First-principles data

ferroelectric orthorhombic hafnia, Oᵢ–Oᵢ pair, charge +1, spin 1/2, about C1 symmetry, nucleus: Hf with 8 O at 1.99 to 2.28 Å, 2.97 Å from the atom with the most spin; DFT-HSE06 (remark: this charge is never the stable one; the electron may be partly the host's own; the isotropic part lacks core polarization); smallest-magnitude principal value of the ¹⁷⁷Hf hyperfine tensor: 6.52 MHz; ¹⁷⁷Hf HFC principal value Aii (second largest in magnitude): 6.84 MHz; ¹⁷⁷Hf A-tensor eigenvalue of largest magnitude: 12.0 MHz